Calculated properties

formula & space group & system & functional & remark & ionization energy [eV] \\
\hline
NaSnBr₃ (sodium tin bromide) & - & 2D sheet & HSE & - & 6.84 \\
Ti2Se3 & R-3c & (10-11) surface, 10.3 Å film & HSE & - & 5.20 \\
Tl$_{2}$ReBr$_{6}$ & No. 12 & 2D sheet, 1 monolayer & SCAN & not the ground state & 6.16 \\
CsHgFCl$_{2}$ & No. 11 & (010) surface plane, thickness t = 6.7 Å & DFT-LDA & doubtful: the cells may differ in a second way, such as a distortion that only some of them made, so their differences needn't come from the stated change & 6.40 \\
NaSnF$_{2}$Br & No. 11 & (001) surface plane, thickness t = 7.7 Å & DFT-LDA & - & 5.91 \\
KSnBr3 & Cmcm & (100) surface, 6.4 Å film & GGA-PBEsol & - & 4.20 \\
Fr$_{2}$TlRhF$_{6}$ & No. 225 & (110) surface plane, thickness t = 6.5 Å & TM & - & 4.46 \\
SrLaAsS & No. 160 & (11$\bar{2}$0) surface plane, thickness t = 4.3 Å & SCAN+rVV10 & - & 3.96 \\